{"formula": "nickel orthophosphate", "sg": "R-3m", "case": "reaction: cathode_Li", "xc": "the RPA on a reaction (on r2SCAN's orbitals, with some energies from r2SCAN+U)", "remark": "from its rivals", "RPA-calculated mean Li half-cell voltage on discharge to 1.5 V [V]": 2.94}
{"formula": "ClFe2O10P3", "sg": "C2", "case": "reaction: cathode_Li", "xc": "the RPA on a reaction (on r2SCAN's orbitals, with some energies from r2SCAN)", "remark": "from its rivals", "RPA-calculated mean Li half-cell voltage on discharge to 1.5 V [V]": 2.88}
{"formula": "iron(III) phosphate", "sg": "C2221", "case": "reaction: cathode_Li", "xc": "the RPA on a reaction (on r2SCAN's orbitals, with some energies from r2SCAN+U)", "remark": "from its rivals", "RPA-calculated mean Li half-cell voltage on discharge to 1.5 V [V]": 2.81}
{"formula": "CaO4Sn2", "sg": "Imma", "xc": "the RPA on a reaction (on r2SCAN's orbitals, with some energies from r2SCAN)", "remark": "from its rivals", "RPA-calculated mean Li half-cell voltage on discharge to 1.5 V [V]": 1.89}
{"formula": "Al3Sn2F17", "sg": "P-1", "xc": "the RPA on a reaction (on r2SCAN's orbitals, with some energies from r2SCAN)", "remark": "from its rivals and with the correction of another form of a product", "RPA-calculated mean Li half-cell voltage on discharge to 1.5 V [V]": 3.27}
{"formula": "AlF7Pb", "sg": "P21", "case": "reaction: cathode_Li", "xc": "the RPA on a reaction (on r2SCAN's orbitals, with some energies from r2SCAN)", "remark": "from its rivals and with the correction of another form of a product", "RPA-calculated mean Li half-cell voltage on discharge to 1.5 V [V]": 4.08}
{"formula": "CrF5Mg", "sg": "C2/c", "xc": "the RPA on a reaction (on r2SCAN's orbitals, with some energies from r2SCAN+U)", "remark": "from its rivals", "RPA-calculated mean Li half-cell voltage on discharge to 1.5 V [V]": 2.47}
{"formula": "AlF7Mn", "sg": "C2221", "case": "reaction: cathode_Li", "xc": "the RPA on a reaction (on r2SCAN's orbitals, with some energies from r2SCAN+U)", "remark": "from its rivals and with the correction of another form of a product", "RPA-calculated mean Li half-cell voltage on discharge to 1.5 V [V]": 3.54}